{"formula": "VWSe3Te", "sg": "P3m1", "xc": "HSE06+D3(BJ)", "shear modulus (Hill average) [GPa]": 43.73, "Young's modulus (Hill average) [GPa]": 106.4, "elastic constant C11 [GPa]": 177.5, "elastic constant C12 [GPa]": 53.88, "elastic constant C13 [GPa]": 15.08, "elastic constant C33 [GPa]": 87.68}